Calculated properties

caesium uranate in I4/mmm, +2.25% biaxial strain in the (001) plane by DFT (r2SCAN) (remark: without LO-TO splitting) -> highest optical phonon frequency at Γ 692 cm⁻¹
YPd2 in Fd-3m by DFT (PBEsol) (remark: without LO-TO splitting) -> highest optical phonon frequency at Γ 271 cm⁻¹
SrMg2Ir4Si4 in I-42m by PET-MAD-S 1.6 (machine-learned potential) (remark: without LO-TO splitting) -> highest optical phonon frequency at Γ 494 cm⁻¹
KMoBr6 in R-3m by MACE-MPA-0 (machine-learned potential) (remark: doubtful: it relaxed to a cell whose proportions differ from the given one's by over 8%; without LO-TO splitting) -> highest optical phonon frequency at Γ 216 cm⁻¹
VNi4Si5 in P3m1 by MACE-MPA-0 (machine-learned potential) (remark: without LO-TO splitting) -> highest optical phonon frequency at Γ 332 cm⁻¹
InHfZr2N4 in P2/m by hybrid DFT (HSE06) (remark: without LO-TO splitting) -> highest optical phonon frequency at Γ 582 cm⁻¹
Cd4ZnGaN2 in P-6m2 by DFT (PBEsol) (remark: without LO-TO splitting) -> highest optical phonon frequency at Γ 341 cm⁻¹
Al6W5Ru in Immm by PET-OMat-S (machine-learned potential) (remark: without LO-TO splitting) -> highest optical phonon frequency at Γ 348 cm⁻¹